Calculated properties

formula; symmetry; system; theory; remark; highest Γ-point phonon frequency [1/cm]
ZnGa2SeSTe2; P1; -2% biaxial strain in the (100) plane; PBEsol; without LO-TO splitting; 325
AuAsTe₄; C2/m; -; PET-OMat-S (machine-learned potential); without LO-TO splitting; 160
CsAg₂CeCl₆; R3; on the lattice of CsNa2CeCl6; PBEsol; without LO-TO splitting; 243
MgTiIrRh; F4̄3m; -; PBEsol; without LO-TO splitting; 344
LiIn₂AsS₂; I4̄m2; -; PET-OMat-S (machine-learned potential); without LO-TO splitting; 338
KAlSbH; R3m; +2% biaxial strain in the (0001) plane; PBEsol+D4; without LO-TO splitting; 1558
CSe₂; Pa3̄; -; vdW-DF2; without LO-TO splitting; 1207
HfZrTa2Ge2; I4mm; -0.5% uniaxial strain along [110]; PBEsol; without LO-TO splitting; 246